The reaction [CHO2]* + MoO2Cl2 → Cl* + [CHO2]MoO2Cl* at a full inhibitor layer of HCOOH (bound by HCOOH + OH* → CHO2* + H2O; 4.5 per nm²) on amorphous Al2O3 with 7.2 OH/nm² (cell footprint 1.11 nm²) was studied in r2SCAN+rVV10 (remark: an unconfirmed saddle; one patch of a glass that a learned potential made; the slab has a lower form), where its reacting Mo-O distance at the transition state equals 2.09 Å, its reacting Cl-Al distance at the transition state equals 2.40 Å, its reacting Mo-Cl distance at the transition state equals 2.71 Å and its reacting O-Al distance at the transition state equals 2.29 Å. The reaction [C2H3O2]* + MoF6 → F* + [C2H3O2]MoF5 at a full inhibitor layer of acetic acid (bound by AcOH + OH* → C2H3O2* + H2O; 3.4 per nm²) on amorphous SiO2 with 4.1 OH/nm² (cell footprint 1.45 nm²) was studied in r2SCAN+rVV10 (remark: an unconfirmed saddle; one patch of a glass that a learned potential made; the slab has a lower form), where its reacting Mo-O distance at the transition state equals 2.08 Å, its reacting F-Si distance at the transition state equals 1.73 Å, its reacting Mo-F distance at the transition state equals 2.18 Å and its reacting O-Si distance at the transition state equals 2.10 Å. Within r2SCAN+rVV10, the reaction [C5H7O2]* + Mo(cht)(CO)3 → [C5H7O2]Mo(cht)(CO)2* + CO (Mo(cht)(CO)3 = tricarbonyl(cycloheptatriene)molybdenum) at a full inhibitor layer of acetylacetone (enol) (bound by Hacac + NH2* → C5H7O2* + NH3; 3.4 per nm²), less one molecule per cell, on amorphous Si3N4, surface groups: 4.3 NH2/nm² + 4.3 NH/nm² (cell footprint 1.16 nm²) (remark: an unconfirmed saddle; one patch of a glass that a learned potential made; the slab has a lower form) is found to have a reacting Mo-O distance at the transition state of 2.15 Å and a reacting Mo-C distance at the transition state of 2.57 Å.